Simulation summary

Calculations on Rb4Au6S5 (P-62c) with r2SCAN+rVV10 yield an incompressibility of 23 GPa.
Calculations on the Y-Pt-Sn compound YPt5Sn2 (Immm) with r2SCAN yield an incompressibility of 160 GPa.
Calculations on Sc2Sr3O5Te (P4/mmm) with r2SCAN yield an incompressibility of 89 GPa.
Calculations on TlC6OF5 (P-1) with r2SCAN+rVV10 yield an incompressibility of 18 GPa.
With r2SCAN, we obtain for Y2VPt3Ge4 (yttrium vanadium platinum germanide) (P-4m2) an incompressibility of 137 GPa.
Calculations on Sr2MgRh2 (Immm) with r2SCAN yield an incompressibility of 57 GPa.
With r2SCAN+rVV10, we obtain for Sn3Se2S2 (C2/m) an incompressibility of 23 GPa.
With r2SCAN, we obtain for the Ti-Ru-Rh compound Ti5Ru4Rh (P4/mmm) an incompressibility of 226 GPa.